Calculated properties

La4MgIn3 [I4/mmm] | r2SCAN | shear modulus 20.4 GPa | Young's modulus 53.4 GPa | Poisson ratio 0.31 | density 6.16 g/cm³ | hydrostatic bulk modulus 46.6 GPa | universal anisotropy index 3.8
AgPdO(PO4) [P-1] | r2SCAN | shear modulus 38.0 GPa | Young's modulus 102 GPa | Poisson ratio 0.34 | density 5.71 g/cm³ | hydrostatic bulk modulus 94.7 GPa | universal anisotropy index 1.6
SrHfF6 [P2_1/c] | r2SCAN | shear modulus 17.7 GPa | Young's modulus 47.7 GPa | Poisson ratio 0.35 | density 4.93 g/cm³ | hydrostatic bulk modulus 50.0 GPa | universal anisotropy index 3.7
Bi2ZnF12 [P-1] | r2SCAN+rVV10 | shear modulus 18.6 GPa | Young's modulus 45.8 GPa | Poisson ratio 0.23 | density 5.93 g/cm³ | hydrostatic bulk modulus 28.1 GPa | universal anisotropy index 0.52
LuFe6Sn6 [P6/mmm] | r2SCAN | shear modulus 64.7 GPa | Young's modulus 161 GPa | Poisson ratio 0.25 | density 9.01 g/cm³ | hydrostatic bulk modulus 105 GPa | universal anisotropy index 0.41
Cd4OF6 [P4_2/nmc] | r2SCAN | shear modulus 32.7 GPa | Young's modulus 89.0 GPa | Poisson ratio 0.36 | density 6.31 g/cm³ | hydrostatic bulk modulus 106 GPa | universal anisotropy index 0.06
Ba2NbWN5 [Cmc21] | r2SCAN | shear modulus 36.4 GPa | Young's modulus 96.2 GPa | Poisson ratio 0.32 | density 6.81 g/cm³ | hydrostatic bulk modulus 88.0 GPa | universal anisotropy index 2.0
Bi2AlCrO6 [R3] | r2SCAN+U | shear modulus 75.8 GPa | Young's modulus 192 GPa | Poisson ratio 0.27 | density 8.52 g/cm³ | hydrostatic bulk modulus 133 GPa | universal anisotropy index 0.45
CaY5 [Amm2] | r2SCAN | shear modulus 24.6 GPa | Young's modulus 60.3 GPa | Poisson ratio 0.22 | density 3.89 g/cm³ | hydrostatic bulk modulus 36.3 GPa | universal anisotropy index 0.06
Ba4MgIn2 [R-3m] | r2SCAN | shear modulus 9.8 GPa | Young's modulus 24.8 GPa | Poisson ratio 0.26 | density 4.31 g/cm³ | hydrostatic bulk modulus 17.5 GPa | universal anisotropy index 0.72
FeGa2O4 [I4_1/amd] | r2SCAN+U | shear modulus 70.3 GPa | Young's modulus 188 GPa | Poisson ratio 0.34 | density 5.82 g/cm³ | hydrostatic bulk modulus 191 GPa | universal anisotropy index 1.3
Ca2FeTeO6 [P-1] | r2SCAN+U | shear modulus 51.6 GPa | Young's modulus 138 GPa | Poisson ratio 0.33 | density 4.93 g/cm³ | hydrostatic bulk modulus 133 GPa | universal anisotropy index 0.90